Simulation summary

TlGa<sub>32</sub>Al<sub>15</sub>O<sub>72</sub> [P3] by r2SCAN meta-GGA → volume 9.4 Å³/atom